Calculated properties

* low-density a-InGaZnO₄ (ρ = 4.75 g/cm³), Ga atom (bonded to 4 O; 3.85 Å from the defect) at an O vacancy holding one H (charge +1; as H on metal; the missing O was bonded to 2 In and 1 Ga; nearest metals Ga at 1.8 Å, In at 2.3 Å, In at 2.4 Å, Ga at 3.3 Å and Zn at 3.4 Å): DFT-r2SCAN (remark: such values missed their lab check; a learned potential made the glass) ⁷¹Ga quadrupolar coupling constant C_Q 24.2 MHz, asymmetry parameter η of the electric field gradient tensor 0.56